Computed values

| Crystal | Space group | System | Theory | Remark | Result | expt. |
|---|---|---|---|---|---|---|
| AlGaP2 | #160 | (11-20) face, 5.8 Å thin film | DFT-PBEsol | - | ionization potential 5.56 eV | - |
| zirconium oxysulfide (ZrOS) | #198 | (001) face, 11.4 Å thin film | HSE06@PBE | - | ionization potential 5.42 eV | - |
| BiSnSbTe4 | #11 | - | DFT (LDA) | - | bulk modulus 41 GPa | - |
| Ba3GaN3 | P63/m | (0001) surface, 5.7 Å film | PET-MAD-S 1.6 (machine-learned potential) | - | surface energy 0.42 J/m² | - |
| Ga3NAs2 | #156 | (11-20) face, 7.4 Å thin film | DFT (LDA) | - | surface energy 0.39 J/m² | - |
| lutetium arsenate (LuAsO4) | #141 | neutral As vacancy (V_{As}), pure-element reservoirs, 48-atom supercell | DFT-PBEsol | - | formation energy 8.74 eV | - |
| PtS2 | P-3m1 | - | PET-OMat-S+D3(BJ) (machine-learned potential) | - | formation energy -0.49 eV per atom | formation enthalpy -108.8 kJ/mol, or -0.3759 eV/atom |
| RuTe2 | Pa-3 | Bi substituting for Ru, 1 in 8 | DFT-PBEsol | - | calculated gap between filled and empty levels 0.000 eV | - |
| wurtzite BP | P63mc | (10-10) surface, 11.1 Å film | HSE06@PBE | - | ionization potential 5.41 eV | - |
| SnBa | #63 | (100) face, 10.7 Å thin film | PET-OMat-S (machine-learned potential) | - | surface energy 0.52 J/m² | - |
| InGaAsSb | P3m1 | - | DFT-PBEsol | - | lattice constant a 4.298 Å; lattice constant c 7.085 Å; density 5.585 g/cm³; mean distance to the nearest neighbour 2.552 Å; shortest distance between two atoms 2.465 Å | - |
| GeSc2Se2Te2 | #160 | P on the Se site (P_{Se}) (3-fold site), 1 out of 8 | DFT (r2SCAN) | doubtful: it includes the strain energy of another functional's geometry | substitution energy 1.70 eV | - |